DFT results

hydroxylated α-cristobalite SiO2(101) (4.9 single silanols/nm²) after adsorption of 3.7 HCl/nm², 1.63 nm² cell
functional: r²SCAN+rVV10
initial-state mean Bader charge of the surface oxygen atoms that go on to bond 2 added H: -1.46 e
mean net atomic charge (Bader) after modification, surface O with 2 added H neighbors: -1.25 e

amorphous InGaZnO4 (cooled at 3 K/ps), O atom (bonded to 2 In and 1 Zn; 3.00 Å from the defect) at an O vacancy holding two H (charge +2; as one H on metal and a hydroxyl; the missing O was bonded to 1 In, 1 Ga and 2 Zn; nearest metals Ga at 1.9 Å, Zn at 2.1 Å, Zn at 2.5 Å, In at 2.6 Å and Ga at 3.5 Å)
functional: r2SCAN
remark: such values missed their lab check; a learned potential made the glass; includes a lasting rearrangement of the glass
¹⁷O quadrupole coupling C_Q (eQV_zz/h): 5.66 MHz
quadrupolar asymmetry parameter η_Q: 0.55

Si, Ga substitutional, in the growth that favours it most, with chemical potentials relative to the elements of 0 eV for Ga and 0 eV for Si
functional: r²SCAN with HSE06 band edges
remark: not checked against measurements
formation energy E_f of the defect with charge 0 for a Fermi level at the top of the valence band: 0.98 eV
formation energy E_f of the defect with charge -1 for a Fermi level at the top of the valence band: 1.12 eV
energy of defect formation with the Fermi level at the gap centre: 0.55 eV

O-precovered Ru(0001) (0.25 ML, hcp sites, 2×2), C atom (bonded to 3 H and C) of intact adsorbed EtCOOH, coverage 0.99 per nm²
functional: r²SCAN ΔSCF on r²SCAN+rVV10 geometries
remark: not checked against measurements; the hole is probably overscreened in this small cell
binding-energy shift of the C 1s photoelectron peak, vacuum-referenced by adding the adsorbate-free surface's work function, relative to C attached to 3 H and one C in gas-phase propanoic acid: -0.67 eV
final-state (screening) part of the C 1s shift (relative to C bonded to 3 H and C in gaseous EtCOOH, after adding the adsorbate-free surface's work function): -1.50 eV

3C-SiC (space group F-43m), O on C's site, charge +1, 1 unpaired electron, no free-carrier scattering, 1e20 defects/cm³
functional: HSE06 (partly with r²SCAN force constants) + T-matrix and Boltzmann transport
remark: the same calculation in r2SCAN missed its lab check on dopants that give free carriers; leaves out scattering by the defect's spin or reorientation
phonon thermal conductivity at 300 K with the defect's mass mismatch but unchanged force constants: 534 W m⁻¹ K⁻¹

reaction Rh(acac)(CO)2* → Rh(acac)(CO)* + CO* on Rh(111) precovered with 3.8 NH per nm², 1.57 nm² cell, acac: acetylacetonate
functional: rev-vdW-DF2
length of the breaking Rh-C bond in the transition state: 2.88 Å
magnitude of the TS imaginary frequency with the slab atoms held fixed: 167 cm-1
net QTAIM charge on the adsorbate in the transition state: -0.47 e
ΔZPE‡ (forward): -0.03 eV

surface reaction HCl_ads + O_ads → OH_ads + Cl_ads on Mo(111)
functional: harmonic transition-state theory on RPBE//rev-vdW-DF2
remark: no saddle, as the path falls straight to the products; a reactant or product has no intact minimum
common logarithm of the rate constant of the back reaction in s⁻¹ per site, at 300 °C and unit coverages: -1.2

splitting of a free CHClBr molecule into neutral CClBr and H fragments
functional: ωB97M-V//ωB97X-D3(BJ)
remark: not checked against measurements
dissociation energy at 0 K: 3.67 eV

O interstitial in amorphous In-Ga-Zn-O (In:Ga:Zn = 10:1:1), charge -2, as an oxide ion, with O bonded to In at 2.09 Å, In at 2.14 Å, In at 2.20 Å
functional: r2SCAN
remark: a learned potential made the glass
highest harmonic frequency from a partial Hessian of the defect atoms only: 558 cm-1
Bader charge of that O: -1.27 e

monoclinic HfO2 (space group P21/c), Ru interstitial, charge -1, spin 1/2, about C1 symmetry, nucleus: O with 4 Hf at 2.18 to 2.32 Å and 1 Ru at 2.28 Å, 2.28 Å from the atom with the most spin
functional: r²SCAN on HSE06 geometries
remark: this charge is never the stable one; in a test radical the isotropic part was over 25% off the all-electron value
¹⁷O hyperfine coupling (A_xx + A_yy + A_zz)/3: -79.0 MHz
anisotropic part b of the ¹⁷O hyperfine interaction (A∥ = a_iso + 2b): -12.5 MHz